[r²SCAN] rhombohedral Y2Co17: average net Bader charge per Y atom = 1.69 e, average net Bader charge per Co atom = -0.20 e
[r²SCAN] V10Ge6B (P-31m): average net Bader charge per V atom = 0.90 e, average net Bader charge per Ge atom = -1.25 e, average net Bader charge per B atom = -1.50 e
[r²SCAN] TlAsOF4 (P2_1/c): average net Bader charge per Tl atom = 0.94 e, average net Bader charge per As atom = 3.10 e, average net Bader charge per O atom = -1.17 e, average net Bader charge per F atom = -0.72 e
[r2SCAN+rVV10] CsKGeTeS2 (C2/m): average net Bader charge per Cs atom = 0.80 e, average net Bader charge per K atom = 0.82 e, average net Bader charge per Ge atom = 1.14 e, average net Bader charge per Te atom = -0.75 e, average net Bader charge per S atom = -1.00 e
[r²SCAN] Y8P4Se3S (R-3m): average net Bader charge per Y atom = 1.79 e, average net Bader charge per P atom = -2.06 e, average net Bader charge per Se atom = -1.51 e, average net Bader charge per S atom = -1.57 e
[r2SCAN+rVV10] LaAc2ThBi4 (P2/m): average net Bader charge per La atom = 1.54 e, average net Bader charge per Ac atom = 1.68 e, average net Bader charge per Th atom = 1.75 e, average net Bader charge per Bi atom = -1.66 e
[r2SCAN+rVV10] Sn2GeF8 (C2/m): average net Bader charge per Sn atom = 1.67 e, average net Bader charge per Ge atom = 2.80 e, average net Bader charge per F atom = -0.77 e
[r2SCAN+rVV10] K3NaTl2I6 (C2/m): average net Bader charge per K atom = 0.82 e, average net Bader charge per Na atom = 0.88 e, average net Bader charge per Tl atom = 0.59 e, average net Bader charge per I atom = -0.75 e